DFT results

When interstitial F in amorphous InGaZnO4 (charge -1, as a fluoride ion, with F bonded to Zn at 2.08 Å, In at 2.20 Å, Zn at 2.39 Å, Zn at 2.50 Å) is calculated with DFT (r2SCAN) (remark: a learned potential made the glass), the highest harmonic LVM wavenumber of the defect in a rigid host is 318 1/cm and the q_Bader of that F is -0.81 e.